First-principles data

bare Ru(0001) slab, reaction HfCp(OMe)3 → C8H13HfO3* + H* (by C-H scission; HfCp(OMe)3 = (cyclopentadienyl)trimethoxohafnium) at a full inhibitor layer of butanethiol (bound by BuSH → C4H9S* + ½ H2; 5.7 per nm²), 1.57 nm² supercell, gas pressure 10 Pa
functional: transition-state theory on r2SCAN+rVV10
remark: not checked against measurements; from a constrained structure, not a true saddle; the final products' energy is unknown; the inhibitors move aside, over an unknown barrier; with estimated vibrations
log₁₀ of the net reaction rate per surface site (s⁻¹) at 150 °C, side reactions ignored: -46.7
log₁₀ of the net reaction rate per surface site (s⁻¹) at 250 °C, side reactions ignored: -38.9
log₁₀ of the net reaction rate per surface site (s⁻¹) at 350 °C, side reactions ignored: -33.6

a-SiO<sub>2</sub> (4.1 OH/nm²), reaction butanal → C4H8O* (in which the surface's O-Si bond parts), 1.45 nm² supercell, gas pressure 10 Pa
functional: transition-state theory on optB88-vdW//r2SCAN+rVV10
remark: r2SCAN+rVV10 missed its lab check on sticking probabilities; one patch of a glass that a learned potential made; the slab has a lower form; with estimated vibrations
log₁₀ of the net reaction rate per surface site (s⁻¹) at 150 °C, side reactions ignored: -11.7
log₁₀ of the net reaction rate per surface site (s⁻¹) at 250 °C, side reactions ignored: -8.6
log₁₀ of the net reaction rate per surface site (s⁻¹) at 350 °C, side reactions ignored: -7.5
log₁₀ of the net reaction rate per surface site (s⁻¹) at 450 °C, side reactions ignored: -6.7

amorphous Si<sub>3</sub>N<sub>4</sub> with 4.3 NH<sub>2</sub> and 4.3 NH per 100 Å² of surface, reaction [C5HF6O2]* + Ru(tmm)(CO)3 → [C5HF6O2]Ru(tmm)(CO)2* + CO (Ru(tmm)(CO)3 = tricarbonyl(trimethylenemethane)ruthenium) at a full inhibitor layer of hexafluoroacetylacetone (enol) (bound by Hhfac + NH2* → C5HO2F6* + NH3; 1.7 per nm²), 1.16 nm² supercell, gas pressure 10 Pa
functional: transition-state theory on rev-vdW-DF2//r2SCAN+rVV10
remark: not checked against measurements; its edge-sharing tetrahedra may be unusually reactive; one patch of a glass that a learned potential made; the slab has a lower form; with estimated vibrations
log₁₀ of the net reaction rate per surface site (s⁻¹) at 150 °C, side reactions ignored: -22.1
log₁₀ of the net reaction rate per surface site (s⁻¹) at 250 °C, side reactions ignored: -17.9
log₁₀ of the net reaction rate per surface site (s⁻¹) at 350 °C, side reactions ignored: -15.0

a-Al<sub>2</sub>O<sub>3</sub> (7.2 OH/nm²), reaction O-H* + AlMe2(OiPr) → O-AlMe(OiPr)* + CH4 (AlMe2(OiPr) = isopropoxodimethylaluminium) at a full inhibitor layer of bis(dimethylamino)dimethylsilane (bound by SiMe2(NMe2)2 + H* → SiC4H12N* + C2H7N; 1.8 per nm²), less one molecule per cell,, 1.11 nm² supercell, gas pressure 10 Pa
functional: transition-state theory on optB88-vdW//r2SCAN+rVV10
remark: not checked against measurements; one patch of a glass that a learned potential made; the slab has a lower form; with estimated vibrations
log₁₀ of the net reaction rate per surface site (s⁻¹) at 150 °C, side reactions ignored: 4.4
log₁₀ of the net reaction rate per surface site (s⁻¹) at 250 °C, side reactions ignored: 4.3
log₁₀ of the net reaction rate per surface site (s⁻¹) at 350 °C, side reactions ignored: 4.3